Formula	Space group	Case	Functional	Result
In2SeS	R3m	+1.5% biaxial strain in the (0001) plane	PBE+D3(BJ)	strain energy per atom 2.898 meV atom⁻¹; mean in-plane normal stress in the tension-positive convention 1.115 GPa
tin monoxide (SnO)	Cmce, no. 64	started as Cmc21	vdW-DF	relative energy vs. the Cmce polymorph 0.000 meV atom⁻¹